First-principles data

hafnium diboride (HfB2) [#191], O bound to the Hf vacancy, O next to 1 B; DFT (r2SCAN); vibrational energy ħω of O in the fixed host (lowest of three modes): 57 meV; vibrational energy ħω of O in the fixed host (middle of three modes): 58 meV; vibrational energy ħω of O in the fixed host (highest of three modes): 83 meV
diniobium nitride (Nb2N) [#162], O bound to the Nb vacancy, O next to 5 Nb and 2 N; DFT (r2SCAN); vibrational energy ħω of O in the fixed host (lowest of three modes): 48 meV; vibrational energy ħω of O in the fixed host (middle of three modes): 58 meV; vibrational energy ħω of O in the fixed host (highest of three modes): 66 meV
Ta5N6 [#193], O bound to the Ta vacancy, the lowest of the inequivalent Ta sites, O next to 2 Ta and 4 N; DFT (r2SCAN) (remark: the real crystal is probably full of vacancies, unlike this ideal one); vibrational energy ħω of O in the fixed host (lowest of three modes): 43 meV; vibrational energy ħω of O in the fixed host (middle of three modes): 77 meV; vibrational energy ħω of O in the fixed host (highest of three modes): 93 meV